Simulation summary

Calculations on a substrate-free brookite-type TiO2 film ((001) orientation, 5 cation layers) (indices based on a 9.2 × 5.4 × 5.1 Å unit cell, bare surfaces) with r²SCAN on r²SCAN+rVV10 geometries (remark: not checked against measurements) yield a surface energy per unit area (mean of both faces) of 1.1 J/m2 and an abs. face-to-face vacuum-level offset of 0.00 eV.

Calculations on an unsupported 7-cation-layer HfO2 (001) slab cleaved from the tetragonal P42/nmc phase (indices based on a 3.6 × 3.6 × 5.2 Å unit cell, bare surfaces) with LDA on r²SCAN+rVV10 geometries (remark: not checked against measurements) yield a surface energy per unit area (mean of both faces) of 1.7 J/m2, a ΔE_tot w.r.t. the bulk P21/c phase of 510.8 meV per cation, a relative energy of the parent bulk polymorph, referenced to bulk monoclinic P21/c of 114.6 meV per cation and an abs. face-to-face vacuum-level offset of 0.01 eV.

Calculations on a free-standing SnO2(110) thin film (rutile, P42/mnm, 4 cation layers) (2×1 cell, with 2 × (O replaced by 2 F) on each face per 43 Å² cell) with PBEsol on r²SCAN+rVV10 geometries (remark: not checked against measurements) yield a surface energy per unit area (mean of both faces, relative to the crystal and free HF and H2O at 0 K) of 0.0 J/m2, an energy relative to the bulk rutile (P42/mnm) phase and free HF and H2O at 0 K of -12.7 meV per cation, a reaction energy relative to the bare film per O replaced by 2 F, consuming HF and releasing H2O (negative if favorable) of -1.575 eV and an abs. face-to-face vacuum-level offset of 0.00 eV.

Calculations on the (20-23) surface of Ru (P63/mmc) (unreconstructed, terrace ending in a close pair of planes, vicinal to (10-11), lowest-energy edge termination in PBEsol, whose least coordinated atom is Ru with 7 neighbours) with LDA on rescaled PBEsol geometries (remark: not checked against measurements) yield a surface energy per unit area of 3.7 J/m2.

Calculations on a substrate-free Hf0.5Zr0.5O2 film 12 cation layers thick, cut parallel to the (101) plane of the non-polar Pbcn crystal (4.9 x 5.7 x 5.2 Å reference cell for hkl, interleaved Hf and Zr planes, uncovered surfaces) with LDA on r²SCAN+rVV10 geometries (remark: not checked against measurements) yield a surface energy per unit area (mean of both faces) of 1.6 J/m2, a ΔE_tot w.r.t. the bulk P21/c phase of 537.8 meV per cation, a relative energy of the parent bulk polymorph, referenced to bulk monoclinic P21/c of 194.4 meV per cation and an abs. face-to-face vacuum-level offset of 0.06 eV.

With RPBE//rev-vdW-DF2, we obtain for a (111)-oriented surface of nickel silicide (Ni2Si) (Pnma, orthorhombic) (outer planes as cut: Ni/Ni/Ni/Ni at depths of 0.0/0.2/0.3/0.4 Å, axes: 5.0 × 3.7 × 7.0 Å) (remark: not checked against measurements) a surface energy per unit area (at mid-range chemical potentials) of 2.1 J/m2.

Calculations on intermetallic Al3Ti(100) (I4/mmm, tetragonal) (axes: 3.8 × 3.8 × 8.6 Å) with RPBE//rev-vdW-DF2 (remark: not checked against measurements) yield a surface energy per unit area of 1.7 J/m2.

With r²SCAN+rVV10, we obtain for a free-standing fluorite-type CeO2 (Fm-3m) nanosheet with (100) faces and 6 cation layers (bare surfaces) (remark: not checked against measurements) a surface energy per unit area (mean of both faces) of 1.9 J/m2, an energy relative to the bulk cubic (fluorite, Fm-3m) phase of 588.0 meV per cation and an abs. face-to-face vacuum-level offset of 0.00 eV.

With GGA-PBEsol, we obtain for the (553) surface of CoSi2 (fluorite structure, unreconstructed, terrace ending in a whole Si-Co-Si layer, vicinal to (111), third lowest-energy edge termination in PBEsol at midway chemical potentials, whose least coordinated atom is Co with 4 neighbours, with 1 fewer Si atom per period than the crystal and its terraces would have) (remark: not checked against measurements) a surface energy per unit area (chemical potentials midway between the pure elements' limits) of 2.2 J/m2.

Calculations on a free-standing (-101) film of 6 cation layers cut from monoclinic (P21/c) ZrO2 (bare) with r²SCAN on r²SCAN+rVV10 geometries (remark: not checked against measurements) yield a surface energy per unit area (mean of both faces) of 1.4 J/m2, a ΔE_tot w.r.t. the bulk P21/c phase of 521.0 meV per cation and an abs. face-to-face vacuum-level offset of 0.00 eV.

Calculations on the (3 -1 1) facet of Cu (Fm-3m, cubic) (miscut from (100), without reconstruction) with LDA on rescaled PBEsol geometries (remark: not checked against measurements) yield a surface energy per unit area of 2.1 J/m2.

With r²SCAN+rVV10//rev-vdW-DF2, we obtain for intermetallic VAl3(211) (I4/mmm, tetragonal) (outer planes as cut: V/Al/Al/Al at depths of 0.0/0.4/0.8/1.2 Å, axes: 3.8 × 3.8 × 8.3 Å) (remark: not checked against measurements) a surface energy per unit area (at mid-range chemical potentials) of 2.5 J/m2.

Calculations on a (021)-oriented surface of scandium silicide (ScSi) (Cmcm, orthorhombic) (outer planes as cut: Si/Sc/Sc/Si at depths of 0.0/1.1/1.3/2.4 Å, axes: 4.0 × 9.9 × 3.7 Å) with RPBE//rev-vdW-DF2 (remark: not checked against measurements) yield a surface energy per unit area of 1.4 J/m2.

Calculations on a (10-10)-cut slab of B4 (wurtzite, P63mc) GaN with 4 cationic layers and vacuum on both sides (bare surfaces) with HSE06 on r²SCAN+rVV10 geometries (remark: not checked against measurements) yield a surface energy per unit area (mean of both faces) of 1.8 J/m2, an energy relative to bulk wurtzite (P63mc) of 459.5 meV per cation and an abs. face-to-face vacuum-level offset of 0.00 eV.

With LDA on r²SCAN+rVV10 geometries, we obtain for a free-standing (100) film of 4 cation layers cut from β (C2/m) Ga2O3 (indexed on a 12.2 × 3.0 × 5.8 Å cell, bare) (remark: not checked against measurements) a surface energy per unit area (mean of both faces) of 0.8 J/m2, an energy relative to the bulk β (C2/m) phase of 213.6 meV per cation and an abs. face-to-face vacuum-level offset of 0.01 eV.

With r²SCAN on r²SCAN+rVV10 geometries, we obtain for a (0001)-cut slab of B4 (wurtzite, P63mc) ZnO with 4 cationic layers and vacuum on both sides (2×2 in-plane cell, positive termination decorated with F⁻ and negative termination with H⁺, 2 of each per 36 Å²) (remark: not checked against measurements) a surface energy per unit area (mean of both faces, relative to the crystal and free HF at 0 K) of 0.3 J/m2 and an E_rel (refs. bulk P63mc WZ and free HF, 0 K) of 89.5 meV per cation.